tetragonal K2HgGeSe4 in I-42m, No. 121
functional: r²SCAN
ΔE for loss of solid elemental Se: 0.56 eV per Se atom
relative mass loss Δm/m_0 for the first Se removal step: 17.8 %

rhombohedral RbBiSe2 in R-3m, No. 166
functional: r²SCAN+rVV10
ΔE for loss of solid elemental Se: 1.05 eV per Se atom